Computed values

We ran MS-B86bl on a (100) slab of YCo2Si2 [#139] (slab thickness = 7.7 Å) and found that its workfunction is 4.1 eV.

When a (11-20) slab of BaYZn2Ge2 [#164] (slab thickness = 4.2 Å) is calculated with r2SCAN+SOC, the workfunction is 3.2 eV.

We ran rev-vdW-DF2 on a (110) film of Cr4Al (about 9 Å thick ({310} on the underlying cubic axes)) and found that its workfunction is 4.1 eV.

We ran HSE06 hybrid DFT on the (10-11) surface of MgNi6Ge6 [P6/mmm] (7.6 Å film) and found that its workfunction is 4.7 eV.

We ran vdW-DF-C09 on an atomically thin sheet of TiSnSe4 [#12] (N = 2 layers) and found that its workfunction is 6.0 eV.

We ran r2SCAN meta-GGA on a (110) slab of NiAl5 (thickness ≈ 8 Å, Co substituted for the outermost Al) (remark: doubtful) and found that its workfunction is 4.3 eV.

We ran DFT-LDA on a (001) slab of Co4InS8 [#216] (slab thickness = 14.4 Å) and found that its workfunction is 5.6 eV.

When the (11-20) surface of ScZrCu4Ga2 [P-6m2] (10.4 Å film) is calculated with BEEF-vdW, the workfunction is 4.5 eV.

When a (110) slab of Y3AlN [#63] (slab thickness = 10.2 Å) is calculated with HSE06 hybrid DFT, the workfunction is 2.8 eV.

We ran mBEEF on a (100) slab of NbSe4 [#124] (slab thickness = 11.8 Å) and found that its workfunction is 5.6 eV.

We ran DFT (PBEsol) on a (110) slab of Mn2FeGe [#216] (slab thickness = 6.0 Å) (remark: doubtful) and found that its workfunction is 4.7 eV.

When a (111) slab of Ir6Al2B (around 9 Å in thickness, indices relative to the ordered structure's axes) is calculated with r2SCAN meta-GGA, the workfunction is 5.4 eV.

We ran HSE06 hybrid DFT on a (100) slab of SrPd2InSn (around 9 Å in thickness, indices relative to the ordered structure's axes) and found that its workfunction is 3.8 eV.

When a (100) slab of WRh [#51] (slab thickness = 13.2 Å) is calculated with r2SCAN meta-GGA, the workfunction is 4.8 eV.

We ran HSE06 hybrid DFT on a (110) slab of CuAu5Sn4 [#79] (slab thickness = 5.9 Å) and found that its workfunction is 4.3 eV.

When a (010) slab of Ba6Mg2In [#69] (slab thickness = 14.9 Å) is calculated with r2SCAN meta-GGA, the workfunction is 2.4 eV.